Simulation summary

Task: estimate the HISS result for a (10-10)-oriented slab of HfNbCSn (thickness of about 8 Å, with substitution of the outermost Sn by Pb).
Answer: theoretical bandgap energy 0.0 eV

Task: estimate the HSEsol result for Hf2Ti4In3 (space group C2/m).
Answer: theoretical bandgap energy 0.0 eV

Task: estimate the HSE06 hybrid DFT result for Ba2PbPdO4 (space group I4/mmm).
Answer: theoretical bandgap energy 0.0 eV

Q: What does HSE06 hybrid DFT give for Cu4Pd2Co8NiPt (space group I4/mmm)?
A: The theoretical bandgap energy is 0.0 eV.